Calculated properties

compound, space group, functional, energy of formation [eV/atom]
cubic YHfFe₄, "F4̄3m, #216", r2SCAN meta-GGA, -0.1
NiMn(PO4)2, C2/m, r2SCAN meta-GGA, -2.1